Calculated properties

Within PBEsol, from the optical spectrum, K4HgC16 (space group #164) (wavelength: 633, thickness: 10) is found to have a free-carrier plasma frequency ω_p of 3.26 eV. Y2IrI2 (space group #164) was studied in r2SCAN+rVV10, from the optical spectrum, where its free-carrier plasma frequency ω_p equals 2.58 eV. MgNiSi (space group Pnma) was studied in r2SCAN, from the optical spectrum, where its free-carrier plasma frequency ω_p equals 4.71 eV. NaCu2S2 (space group #166) was studied in r2SCAN, from the optical spectrum, where its free-carrier plasma frequency ω_p equals 3.82 eV. K2Cd3Tl (space group #166) was studied in r2SCAN, from the optical spectrum, where its free-carrier plasma frequency ω_p equals 4.64 eV. Within r2SCAN+rVV10, from the optical spectrum, Hf3Cd2B4 (space group #164) is found to have a free-carrier plasma frequency ω_p of 3.59 eV. Within PBEsol, from the optical spectrum, Y3AsS2 (space group P-3m1) (wavelength: 633, thickness: 200) is found to have a free-carrier plasma frequency ω_p of 4.98 eV. Mg2Zn3Al (space group #194) was studied in r2SCAN, from the optical spectrum, where its free-carrier plasma frequency ω_p equals 5.89 eV. Sc2Ir5P2 (space group P4/mmm) was studied in r2SCAN, from the optical spectrum, where its free-carrier plasma frequency ω_p equals 3.37 eV. Within r2SCAN, from the optical spectrum, Mg3Pd4Pb (space group #229) is found to have a free-carrier plasma frequency ω_p of 6.33 eV. Within r2SCAN, from the optical spectrum, Nb4WRe2Ru (space group #139) is found to have a free-carrier plasma frequency ω_p of 4.90 eV. Within r2SCAN, from the optical spectrum, In2SbTe (space group R-3m) is found to have a free-carrier plasma frequency ω_p of 5.53 eV. Within r2SCAN+rVV10, from the optical spectrum, YNiRh2Si2 (space group Imma) is found to have a free-carrier plasma frequency ω_p of 3.01 eV. Within r2SCAN, from the optical spectrum, Ca8Pd7 (space group Pm-3m) is found to have a free-carrier plasma frequency ω_p of 3.49 eV. Ba5Cu42P10 (space group #123) was studied in r2SCAN, from the optical spectrum, where its free-carrier plasma frequency ω_p equals 4.40 eV. Within r2SCAN, from the optical spectrum, ScZrTi2Ni2 (space group Pmc21) is found to have a free-carrier plasma frequency ω_p of 2.30 eV.